First-principles data

We ran r2SCAN+rVV10 on the reaction C4H9S* + H2 → BuSH + H* at a full inhibitor layer of butanethiol (bound by BuSH + OH* → C4H9S* + H2O; 5.6 per nm²) on OH-covered Cu2O(100) (5.6 bridging OH per nm²), a model for native Cu oxide (1.43 nm² of surface per supercell) and found that its zero-point correction to the activation energy measured from the separated reactants is 0.03 eV.
We ran r2SCAN+rVV10 on the reaction Si-H + H2 → Si-H + H2 of one molecule with one Si-H bond in hydrogenated amorphous silicon, with 10% H (modelled as H12Si108) (at one 1.49 Å bond picked as typical, with the attacked Si bonded to 1 H and 3 Si, and the leaving H to 1 Si) (remark: a learned potential made the glass; other bonds change too; some cells of the glass have a lower form) and found that its transition-state ΔZPE with respect to the free molecule and the bare glass is 0.04 eV.
When the reaction Si-C + NH3 → Si-NH2 + H-C of one molecule with one Si-C bond in amorphous Si-O-C network in which 9% of the atoms are C and none are H (model stoichiometry Si42C10O64) (one typical bond, r(Si–C) = 1.89 Å, CN(attacked Si) = 2 O + 2 C, CN(leaving C) = 4 Si, θ at C = 84°, 103°, 112° relative to the bond) is calculated with r2SCAN+rVV10 (remark: the glass is a bond-switching model), the transition-state ΔZPE with respect to the free molecule and the bare glass is 0.01 eV.
We ran r2SCAN+rVV10 on the reaction Si-C + HBr → Si-Br + H-C of one molecule with one Si-C bond in amorphous SiCN:H with a hydrogen content of 39 at.% (simulation cell Si36N22C28H54) (one bond chosen for a low TS, 1.92 Å long, coordination 2 N + 2 C at the attacked Si and 1 H + 3 Si at the leaving C, angles to the bond at that C 93°, 102°, 146°) (remark: the glass is a bond-switching model; the highest of 2 saddles) and found that its transition-state ΔZPE with respect to the free molecule and the bare glass is -0.04 eV.
When the reaction C4H11OSi* + H2O → SiMe3(OMe) + OH* at a full inhibitor layer of methoxytrimethylsilane (bound by SiMe3(OMe) → SiC4H11O* + ½ H2; 2.5 per nm²) on clean ruthenium (0001) surface (1.57 nm² of surface per supercell) is calculated with r2SCAN+rVV10 (remark: some of the layer's molecules broke further as it was packed), the zero-point correction to the activation energy measured from the separated reactants is -0.04 eV.
We ran r2SCAN+rVV10 on the reaction Si-Si + HF → Si-F + H-Si of one molecule with one Si-Si bond in SiOₓ glass (x = 1.5, simulated as Si44O66) (scission of a representative 2.33 Å Si–Si bond, attacked end attached to 1 O and 3 Si, leaving end to 3 O and 1 Si at 105°, 110° and 115° relative to the scissile bond) (remark: the glass is a bond-switching model; other bonds change too) and found that its transition-state ΔZPE with respect to the free molecule and the bare glass is -0.04 eV.
When the reaction OH* + aniline → NHPh* + H2O on hydroxylated monoclinic ZrO2(-111), with 4.5 bridging OH per nm² (1.33 nm² cell) is calculated with r2SCAN+rVV10, the zero-point correction to the activation energy measured from the separated reactants is -0.08 eV.
When the reaction B-C + H2 → B-H + H-C of one molecule with one B-C bond in amorphous SiBCN with 8% H (modelled as Si28B24N54C8H10) (at one 1.61 Å bond picked as typical, with the attacked B bonded to 2 N and 1 C, and the leaving C to 1 B and 3 Si at angles of 102°, 110° and 132° to the bond) is calculated with r2SCAN+rVV10 (remark: the glass is a bond-switching model; other bonds change too; this glass's gap and easiest reactions may be those of defects), the transition-state ΔZPE with respect to the free molecule and the bare glass is 0.16 eV.
When the reaction Si-Si + H2O → Si-OH + H-Si of one molecule with one Si-Si bond in SiOₓ glass (x = 1.75, simulated as Si40O70) (at one 2.35 Å bond picked for a low product and as typical, with the attacked Si bonded to 3 O and 1 Si, and the leaving Si to 3 O and 1 Si at angles of 102°, 103° and 132° to the bond) is calculated with r2SCAN+rVV10 (remark: the glass is a bond-switching model; other bonds change too), the transition-state ΔZPE with respect to the free molecule and the bare glass is -0.02 eV.
When the reaction Si-O + HCl → Si-Cl + H-O of one molecule with one Si-O bond in porous low-k organosilicate glass (SiCOH) with two methyl groups per three Si atoms (simulated as Si27C18O45H54) (attack at Si bearing 3 O and 1 C, leaving O attached to 2 Si with a bond angle of 151°, at one 1.63 Å bond selected for a low-energy product) is calculated with r2SCAN+rVV10 (remark: the glass is a bond-switching model; rough, as the saddle's unstable mode wasn't resolved), the transition-state ΔZPE with respect to the free molecule and the bare glass is 0.12 eV.
We ran r2SCAN+rVV10 on the reaction Si-N + NH3 → Si-NH2 + H-N of one molecule with one Si-N bond in non-crystalline Si3N4 (one typical bond, r = 1.84 Å, θ(Si–N–Si) = 102°/118° to it, nearest neighbors of attacked Si: 4 N, of leaving N: 3 Si) (remark: a learned potential made the glass; other bonds change too; the highest of 2 saddles; a higher saddle may lie on the way) and found that its transition-state ΔZPE with respect to the free molecule and the bare glass is 0.07 eV.
When the reaction Si-O + NH3 → Si-NH2 + H-O of one molecule with one Si-O bond in amorphous Al2SiO5 (at one 1.61 Å bond picked as typical, with the attacked Si bonded to 4 O, and the leaving O to 1 Si and 1 Al at an angle of 150° to the bond) is calculated with r2SCAN+rVV10 (remark: a learned potential made the glass; other bonds change too; the highest of 2 saddles; the attacked bond doesn't fully break; a higher saddle may lie on the way), the transition-state ΔZPE with respect to the free molecule and the bare glass is 0.14 eV.